DFT results

With r2SCAN+rVV10, we obtain for polar orthorhombic (Pca21) ZrO2 with Ni on 3.12% of the cation sites and compensating vacancies on 1.56% of the O sites (stress-free, one quasi-random Zr31NiO63 cell, lowest unconstrained path found for polarization reversal in 32 formula units) (remark: not checked against measurements; its saddle is one of uniform reversal) an activation barrier for ferroelectric switching of 31.3 meV per formula unit.